| crystal | space group | case | functional | theoretical largest spacing between adjacent energy levels near the Fermi level [eV] | theoretical gap between the highest occupied and lowest unoccupied levels [eV] |
|---|---|---|---|---|---|
| Al4Ga4P7As | P1, triclinic | neutral gallium monovacancy (V_{Ga}) (site 3 of 4), 32-atom supercell | HSE | 1.637 | 0.000 |